Calculated properties

formula & space group & method & result & experimental value \\
\hline
Nb$_2$PtAu & P4/mmm, #123 & DFT-r2SCAN & E$_f$ -0.4 eV atom⁻¹ & - \\
SrCaAg$_2$Sb$_2$ & P-3m1, #164 & r2SCAN+rVV10 & electric field gradient V$_{zz}$ at Sr 0.35 ×10²¹ V/m²; Sr-site field-gradient asymmetry parameter 0.00; size of the Sr NMR quadrupolar coupling C$_Q$ 2.61 MHz; highest pure quadrupole resonance frequency of strontium 0.434 MHz; electric field gradient V$_{zz}$ at Ca 0.22 ×10²¹ V/m²; Ca-site field-gradient asymmetry parameter 0.00 & - \\
SrCa$_5$Ga$_6$ & Cmmm, #65 & DFT-r2SCAN & bare intraband plasma frequency ħω_p 5.59 eV; minimum unscreened plasma energy over polarizations 4.33 eV; lowest volume plasmon energy E$_p$ 11.25 eV; plasmonic quality factor −ε$_1$/ε$_2$ at 633 nm 1.1; absorptance averaged over the solar spectrum in the opaque limit 31 %; visible light transmission (VLT) through a 10 nm film 41 % & - \\
YSc2 & C2/m & DFT-r2SCAN & net spin moment 0.0 μ_B/atom & - \\
PdTi5S10 & P-1 & DFT-r2SCAN & Pd 4d contribution to N(E$_F$) in states per eV per Pd atom 0.45; Ti 3d contribution to N(E$_F$) in states per eV per Ti atom 0.31; S 3p contribution to N(E$_F$) in states per eV per S atom 0.080 & - \\
ScCuZn2 & Cmcm & DFT-r2SCAN & interband part of Im ε(ω) at a photon energy of 3 eV 11; interband part of Im ε(ω) at a photon energy of 5 eV 9.7 & - \\
SrCaPtAg & Amm2 & DFT-r2SCAN & single-crystal elastic constant C44 20.8 GPa; single-crystal elastic constant C55 26.9 GPa; single-crystal elastic constant C66 28.1 GPa & - \\
HfTeSe & P2$_1$/m, #11 & r2SCAN+rVV10 & average net Bader charge per Hf atom 1.95 e; average net Bader charge per Te atom -0.90 e; average net Bader charge per Se atom -1.06 e & - \\
Y$_2$S$_3$ & Ia-3, #206 & r2SCAN+rVV10 & E$_f$ -2.4 eV atom⁻¹ & Y2S3 (P21/m): formation enthalpy -2.446 eV/atom (298 K) \\
La$_3$Pd$_4$Ga$_4$ & Immm, #71 & DFT-r2SCAN & bare intraband plasma frequency ħω_p 3.59 eV; minimum unscreened plasma energy over polarizations 3.27 eV; lowest volume plasmon energy E$_p$ 12.87 eV; plasmonic quality factor −ε$_1$/ε$_2$ at 633 nm 0.14; absorptance averaged over the solar spectrum in the opaque limit 41 %; visible light transmission (VLT) through a 10 nm film 25 % & - \\
SrCoNiGe$_2$ & I-4m2, #119 & DFT-r2SCAN & shear modulus G 50.1 GPa; elastic modulus 122 GPa; Poisson's ratio 0.21; crystal density 6.51 g/cc; bulk modulus 68.2 GPa; universal elastic anisotropy (A$_U$) 0.79 & - \\
ZnSiP & C2/m, #12 & DFT-r2SCAN & V/N 19 Å^3/atom & - \\